[ωB97M-V/SMD//B3LYP-D4] INT1 for aqueous HF2⁻/NH4⁺-mediated Si–Ge cleavage in Si(GeH3)2(OH)–GeH3 (SiGe cluster model), 3 further explicit waters, etchant at 1 mol/L, its parts already together, associative path; at this point: adduct: Wiberg bond index (WBI) for the Si-Ge bond to the departing group = 0.70, IAO atomic charge at the Si centre = 0.92 e, IAO-derived partial atomic charge on the Ge being displaced = -0.05 e, WBI(Si–F, new bond) = 0.37
[r²SCAN] a-GaZnO (Ga:Zn = 2:1), Zn atom (bonded to 3 O; to 4 O without the defect; 2.09 Å from the defect) at an O vacancy with one H 3.4 Å away (charge +1; as H on metal; the missing O was bonded to 2 Ga and 1 Zn; the metals nearest to the vacant site are Ga at 1.7 Å, Ga at 2.0 Å, Zn at 2.1 Å, Ga at 3.3 Å and Zn at 3.4 Å) (remark: such values missed their lab check; a learned potential made the glass): ⁶⁷Zn NQCC (C_Q) = 52.5 MHz, quadrupolar asymmetry = 0.48
[HSE06 on r2SCAN geometries] cobalt interstitial in amorphous MgAl2O4, charge state q = 0, arithmetic mean over cells (remark: not checked against measurements; a learned potential made the glass; charge or spin leaves the guest in some cells; an electronic state is unsure): barrier to diffuse 10 Å from its lowest-energy site = 2.10 eV
[HISS] 3C-gallium monophosphide, Si substitutional on P (SiP), total spin moment of 1 μB in the 0 charge state and 0 μB in the -1 charge state (remark: from an extrapolated curve; such barriers missed their lab check, and real ones can be far lower): classical barrier to electron trapping by the defect in charge state 0, from configuration-coordinate curves = 2.13 eV, classical hole-capture energy barrier from the crossing of the configuration-coordinate curves, initial charge -1 = 0.01 eV, Marcus barrier for hole capture in charge state -1 = 0.00 eV
[HSE06 on r2SCAN geometries] Ge (Fd-3m), In on Ge's site at the 30° Shockley partial, Burgers vector 1/6⟨112⟩, line along ⟨110⟩, glide plane (111), core structure: glide set, with its core atoms paired along the line, one defect per 16.1 Å of line (remark: the same calculation in r2SCAN missed its lab check in Si; an electronic state is unsure): segregation energy to the dislocation with EF at VBM + 0.11 eV, sign chosen so that positive means attraction = 0.43 eV, segregation energy to the dislocation with EF at VBM + 0.61 eV, sign chosen so that positive means attraction = 0.43 eV
[r²SCAN] HfO2 (Pca21), Y on Hf's site next to interstitial H, charge -2, C1 symmetry, local vibrational mode: the highest of 3: fraction of the mode's kinetic energy localized on the defect's H atom = 0.98
[optB88-vdW] orthorhombic elemental phosphorus (Cmce), black phosphorus structure, a < c < b, shear on (010) along [101], other stresses relaxed: true shear stress τ at γ = 14.9% = 0.56 GPa, true shear stress τ at γ = 15.8% = 0.54 GPa, true shear stress τ at γ = 17.5% = 0.47 GPa
[HSE] α-Al2O3 (R-3c), Zn on Al's site next to interstitial H, charge -1, spin 1/2, about C3 symmetry, nucleus: O with 3 Al at 1.81 to 1.91 Å and 1 Zn at 1.99 Å, 2.11 Å from the atom with the most spin, mean of 3 alike (remark: this charge is never the stable one): p contribution to the site's PAW-sphere spin magnetisation = 0.048 electrons